Crystal & Symmetry & System & Theory & Remark & Result \\
\hline
clean tungsten (110) surface & - & reaction Hf(NMe2)4 → C8H23HfN4* + H* (by C-H scission; Hf(NMe2)4 = tetrakis(dimethylamido)hafnium) at a full inhibitor layer of butanal (bound by butanal → C4H7O* + ½ H2; 4.0 per nm²), less one molecule per cell,, 1.48 nm² cell & optB88-vdW//r²SCAN+rVV10 & not checked against measurements & transition-state energy (relative to the separated reactants) -0.38 eV; activation barrier (from the adsorbed state) 0.92 eV; shift of the transition-state energy by the inhibitor (inhibited less uninhibited surface, each at its best site) 2.54 eV; reaction energy (from the separated reactants to the adsorbed products) -1.24 eV \\
CNH* → NH* + C* on the Si-terminated (011) surface of MnP-type RhSi (b < a < c) & - & - & optB88-vdW//rev-vdW-DF2 & not checked against measurements & reaction energy (each species adsorbed separately) 1.32 eV \\
indium gallium oxide (amorphous, 1 In per 1 Ga) & - & H atom (of a hydroxyl; nearest O at 0.979 and 1.97 Å; its O has In at 2.13 Å (which has 5 O), In at 2.26 Å (6 O), In at 2.56 Å (6 O)) at interstitial H (charge -1; as a hydroxyl; nearest metals In at 2.7 Å, In at 2.7 Å, Ga at 2.9 Å, In at 3.0 Å and In at 3.0 Å) & HSE06 on r²SCAN geometries & such values missed their lab check, which had only other elements; a learned potential made the glass; metals trap two of the electrons, and in HSE06 such forms are almost never as stable as charge +1 & quadrupole coupling C_Q of ²H 0.255 MHz; field-gradient asymmetry η 0.04 \\
otherwise H-terminated Si(110) & - & reaction F* + H* → HF(g) (recombinative desorption) at two bonded surface atoms (Si-F and Ge-H), 1.25 nm² cell & transition-state theory on HSE06-D3(BJ)//r²SCAN+rVV10 with a ωB97M-V cluster correction & r2SCAN+rVV10 missed its lab check on barriers; the products lie above the transition state & log10 of the rate constant of crossing the barrier in s⁻¹ (400 °C) -8.1; log10 of the rate constant of crossing the barrier in s⁻¹ (600 °C) -3.2; log10 of the rate constant of crossing the barrier in s⁻¹ (800 °C) -0.1; log10 of the rate constant of crossing the barrier in s⁻¹ (1000 °C) 2.1 \\
a-InGaZnO$_{4}$ & - & Ga atom (bonded to 4 O; 3.60 Å from the defect) at an O vacancy holding one H (charge +1; as H on metal; the missing O was bonded to 2 In and 1 Zn; nearest metals In at 2.0 Å, In at 2.2 Å, Zn at 2.6 Å, Ga at 3.4 Å and Ga at 3.6 Å) & LAK on r²SCAN geometries & such values missed their lab check; a learned potential made the glass; includes a lasting rearrangement of the glass; the sign means little, as η is near 1 & quadrupole coupling C_Q of ⁷¹Ga -15.0 MHz \\
B4 zinc(II) oxide & - & missing Zn atom adjacent to interstitial H, charge 0, spin 1/2, about C1 symmetry, nucleus: O with 4 Zn at 1.96 to 1.99 Å, 3.03 Å from the atom with the most spin & r²SCAN on HSE06 geometries & in a test radical the isotropic part was over 25% off the all-electron value & isotropic ¹⁷O hyperfine coupling a -3.69 MHz; axial ¹⁷O hyperfine coupling b (A∥ = a + 2b) -6.51 MHz \\
nickel monoaluminide (NiAl) & No. 221 & free-standing 0.72 nm thick (100) film, 5 atomic layers, both faces Al-terminated, 300 K, current along [011] & PBEsol on rescaled r²SCAN geometries & not checked against measurements; a slightly lower magnetic state may exist & ballistic conductance per width (Fermi level shifted by -0.2 eV) 9.35 G₀/nm; ballistic conductance per width (Fermi level shifted by -0.1 eV) 10.4 G₀/nm; ballistic conductance per width (Fermi level shifted by +0.1 eV) 12.6 G₀/nm; ballistic conductance per width (Fermi level shifted by +0.2 eV) 12.8 G₀/nm \\
HF$_{2}$⁻-mediated Si–Si scission of SiH$_{2}$(OH)-Si(GeH$_{3}$)$_{3}$ (a cluster representing SiGe) in aqueous medium & - & 3 further explicit waters, etchant at 1 mol/L, associative path & PBE0-D3(BJ)/SMD//B3LYP-D4 & this method missed its lab check & Gibbs energy of the product complex relative to the separated reactants (25 °C) -64.1 kJ/mol \\
hydroxylated monoclinic ZrO2(-111), with 4.5 bridging OH per nm² & - & H2O adsorbed on a full inhibitor layer of (dimethylamino)trimethylsilane (bound by SiMe3(NMe2) + H* → SiC3H9* + C2H7N; 3.0 per nm²), 1.33 nm² cell, gas at 10 Pa & transition-state theory on r²SCAN+rVV10 & this method missed its lab check on layers' densities and losses & log10 of the equilibrium fractional coverage by the intact molecule, ignoring reactions (250 °C) -4.3 \\
MoSi2 & I4/mmm & Ag on Si's site & r2SCAN meta-GGA & - & relaxation volume (225-site supercell) 7.3 Å³; distance from the defect atom to the nearest Si atom 2.58 Å; Bader charge of the Ag defect atom -0.40 e \\
substrate-free film of 4 cation planes cut parallel to (100) from a halite-type AlN crystal (Fm-3m) & - & bare & r²SCAN+rVV10 & not checked against measurements & surface stress along the cell's 2.85 Å edge (positive if tensile) 6.17 N/m; surface stress perpendicular to the cell's 2.85 Å edge (positive if tensile) 6.16 N/m; magnitude of the shear surface stress along the cell's 2.85 Å edge 0.00 N/m \\
amorphous phase of In-Ga-Zn-O with 4:2:3 cation stoichiometry & - & O atom (bonded to 2 In and 2 Zn at 1.98 to 2.23 Å), defect-free, quenched sample 2 & r²SCAN with semicore states & such values missed their lab check; a learned potential made the glass & quadrupole coupling C_Q of ¹⁷O 3.54 MHz \\
clean molybdenum (110) surface & - & reaction [C5H13O2Si]* + Hf(NMe2)4 → NMe2* + [C5H13O2Si]Hf(NMe2)3* (Hf(NMe2)4 = tetrakis(dimethylamido)hafnium) at a full inhibitor layer of trimethoxy(propyl)silane (bound by Si(nPr)(OMe)3 → SiC5H13O2* + CH2O* + ½ H2; 2.0 per nm²), 1.54 nm² cell & r²SCAN+rVV10 & not checked against measurements; an unconfirmed saddle & transition-state energy (relative to the separated reactants) 1.58 eV; activation barrier (from the adsorbed state) 2.37 eV \\
hafnon (hafnium orthosilicate) & - & $\mathrm{v_{O}}$-mediated $\mathrm{F_{O}}$ diffusion, path: the lowest for long-range travel, charge +1 & DD-r²SCAN & a rival form or path lies close; not checked against measurements & migration volume (positive if pressure raises the barrier) -0.2 Å³; slope of the migration barrier with tensile biaxial strain in the (001) plane -3 meV/%; slope of the migration barrier with tensile strain under uniaxial stress along [100] (minimum over orientations) -13 meV/%; slope of the migration barrier with tensile strain under uniaxial stress along [100] (maximum over orientations) 10 meV/% \\
gas-phase dissociative electron attachment e⁻ + CuCp(NCMe) → Cu(NCMe)⁻ (as loosely held pieces) + Cp & - & NCMe: acetonitrile & PBE0-D3(BJ)//ωB97X-D3(BJ) & not checked against measurements & thermochemical threshold energy at 0 K 2.16 eV \\
MoCl$_{5}$ adsorbed on dehydrated a-SiO$_{2}$ with strained, exposed Si sites and a free OH density of 1.4 nm⁻² & - & coverage 0.69 per nm², reacted: split into MoCl4 (on O) and Cl (on Si), 1 Mo-Cl bond opened & ωB97M-V//r²SCAN+rVV10 & the same calculation in r2SCAN+rVV10 missed its lab check; one small patch, and a learned potential made the glass; the surface is metastable, as it has a lower form; other products may be lower & reactive adsorption energy from the gas (negative if exothermic) -3.22 eV \\
gaseous AlH2F⁻ & - & doublet, anion of: fluorodihydridoaluminium & ωB97X-D3(BJ) & - & zero-point energy 0.370 eV \\
*AlH(CH$_{3}$)$_{2}$ → *AlH(CH$_{3}$) + *CH$_{3}$ on the Al-terminated (110) facet of Al$_{3}$Ti & - & - & r²SCAN+rVV10//rev-vdW-DF2 & this method puts whole depositions too far uphill & reaction energy (each species adsorbed separately) 0.12 eV \\
YAuIn & P-62m & r2SCAN structure & PBEsol + Boltzmann transport with a constant relaxation time & the same calculation in r2SCAN missed its lab check on Hall coefficients for a constant mean free path; so anisotropic that a polycrystal's value can lie far from the mean & ordinary weak-field Hall coefficient at 295 K (negative if electron-like) (field along a) 3.46 ×10⁻¹⁰ m³/C; ordinary weak-field Hall coefficient at 295 K (negative if electron-like) (field along c) 71.8 ×10⁻¹⁰ m³/C; ordinary weak-field Hall coefficient at 295 K (negative if electron-like) (averaged over directions) 26.2 ×10⁻¹⁰ m³/C \\
the first transition state in the aqueous cleavage of the Si-N bond of Si(NH2)2F-NH2 (a cluster model of silicon nitride) by H3PO4 & - & 3 further explicit waters, etchant at 1 mol/L, associative path; at this point: Si-O forms & ωB97M-V/SMD//B3LYP-D4 & - & Si-N Wiberg bond order (bond to the leaving group) 0.53; intrinsic atomic orbital charge on the central Si 1.91 e; intrinsic atomic orbital charge on the leaving N -0.82 e; Si-O Wiberg bond order (forming bond) 0.04 \\
amorphous SiCN:H dielectric whose H atomic fraction is 39% (represented by Si$_{36}$N$_{22}$C$_{28}$H$_{54}$) & - & reaction Si-H + HF → Si-F + H2 of one molecule with one Si-H bond, at one 1.47 Å bond picked as typical, with the attacked Si bonded to 1 H and 3 N, and the leaving H to 1 Si & r²SCAN+rVV10 & not checked against measurements; the glass is a bond-switching model & energy of the molecule beside the bond before it reacts (relative to the free gas and the empty glass) -0.49 eV \\
gas-phase DEA reaction InBr$_{3}$ + e⁻ → InBr$_{2}$⁻ + Br & - & - & ωB97M-V//ωB97X-D3(BJ) & not checked against measurements & thermochemical threshold energy at 0 K -0.20 eV \\
Os & P63/mmc & free-standing 1.5 nm diameter [0001] nanowire, 54 atoms per repeat, 300 K, current along the wire & r2SCAN meta-GGA & not checked against measurements; magnetic here, unlike the bulk, perhaps spuriously; functionals differ widely on its moments; the k-mesh may miscount a channel & ballistic conductance 17.2 G₀; ballistic conductance per cross-sectional area 0.759 ×10¹⁵ S/m²; ratio to the bulk's ballistic conductance per area 0.528; ratio to the bulk's conductivity (at the same constant relaxation time) 0.229; share of the ballistic conductance in the majority spin channel 53 % \\
a free-standing (111) film of 4 cation layers cut from brookite (Pbca) TiO2 & - & indexed on a 9.2 × 5.4 × 5.1 Å cell, bare & one-shot HSE06 on r²SCAN+rVV10 orbitals and geometries & not checked against measurements; one-shot gaps come out too wide in this compound; the k-mesh can miss a band edge & electron affinity (from the bulk band edge, mean of both faces) 4.02 eV \\